{"formula": "tetragonal SrRuIrSi₂", "sg": "I4̄m2, no. 119", "xc": "DFT (r2SCAN)", "Fermi-level DOS projected onto Sr 4d orbitals (per eV per Sr atom)": 0.38, "Fermi-level DOS projected onto Ru 4d orbitals (per eV per Ru atom)": 0.59, "Fermi-level DOS projected onto Ir 5d orbitals (per eV per Ir atom)": 0.27, "Fermi-level DOS projected onto Si 3p orbitals (per eV per Si atom)": 0.25}
{"formula": "tetragonal NbPdAl₂", "sg": "P4/mmm, no. 123", "xc": "DFT (r2SCAN)", "theoretical E_gap [eV]": 0.00}